First-principles data

At the optB88-vdW//rev-vdW-DF2 level, H2O(a) + Cl(a) → HCl(a) + OH(a) on Al3Ti(110) (Al-terminated) (remark: the same calculation in rev-vdW-DF2 missed its lab check; a lower minimum lies just before the saddle) shows an activation energy Ea (reference: reactants adsorbed separately) of 0.51 eV.